rev-vdW-DF2//r²SCAN+rVV10 gives phenol adsorbed on bare Si(100), with buckled dimers (p(2×2)) (coverage 0.85 per nm², intact) (remark: the same calculation in r2SCAN+rVV10 missed its lab check) an adsorption energy (negative if bound) of -1.46 eV.
harmonic transition-state theory on RPBE//rev-vdW-DF2 gives the reaction CH3C(CH)OH* → CH3C(CH)O* + H* on Ru(10-15) a log10 of the forward rate constant in s⁻¹ (200 °C) of 8.8, a log10 of the forward rate constant in s⁻¹ (300 °C) of 9.6, a log10 of the forward rate constant in s⁻¹ (400 °C) of 10.2 and a log10 of the backward rate constant in s⁻¹ (300 °C, per site at unit coverages) of 4.2.
HSE06-D3//r²SCAN+rVV10 gives EtI adsorbed on amorphous SiO2 with 4.1 F per nm² (associative (non-dissociative) adsorption at 0.69 nm⁻²) (remark: not checked against measurements; one small patch, and a learned potential made the glass; the surface is metastable, as it has a lower form) an adsorption energy (negative if bound) of -0.60 eV.
r²SCAN+rVV10 predicts that a C atom (in CHO2; bonded to H and 2 O) of reacted HCOOH (split into CHO2 (on Zr) and H (on O)) on pristine monoclinic ZrO$_{2}$(-111) (at a coverage of 0.75/nm²) (remark: other products may be lower) has a bond length C-H of 1.10 Å, a shortest bond length C-O of 1.25 Å, a longest bond length C-O of 1.26 Å and a height above the adsorbate-free surface's top heavy atom of 1.5 Å.